## FeReF7 in Cm
PBE with spin-orbit coupling in second variation results
magneto-crystalline anisotropy coefficient K within GGA-PBE: 1.25 MJ/m³
GGA-PBE anisotropy energy E<sub>MAE</sub> per magnetic atom: 0.500 meV
GGA-PBE orbital moment μ<sub>L</sub> of the atom with the largest local moment: 0.035 μ_B

## PtNi<sub>3</sub>Mn<sub>4</sub> in P4/mmm
PBE with spin-orbit coupling in second variation results
magneto-crystalline anisotropy coefficient K within GGA-PBE: 1.61 MJ/m³
GGA-PBE anisotropy energy E<sub>MAE</sub> per magnetic atom: 0.150 meV
GGA-PBE orbital moment μ<sub>L</sub> of the atom with the largest local moment: 0.021 μ_B